Computed values

The reaction SiH2Cl2(g) → SiH2Cl* + Cl* (dissociative adsorption; the two halves go to the two atoms of one dimer) at whichever two nearby dimer atoms give the lowest path (bare Si and bare Si) on clean Si(001)-(2×1) under +1.5% biaxial strain (A = 2.44 nm² per surface cell) was studied in transition-state theory on HSE06-D3(BJ)//r2SCAN+rVV10 (remark: r2SCAN+rVV10 missed its lab check on barriers; a barrierless path may exist), where its log10 of the rate constant of crossing the barrier in s⁻¹ (from the adsorbed state, 800 °C) equals 11.5 and its log10 of the rate constant of crossing the barrier in s⁻¹ (from the adsorbed state, 1000 °C) equals 11.5. Within ωB97M(2)//PBE0-D3(BJ), the gas-phase reaction Sn(OEt)4 → SnH(OEt)3 + MeCHO (remark: not checked against measurements) is found to have a reaction enthalpy at 298 K of 90.4 kJ/mol.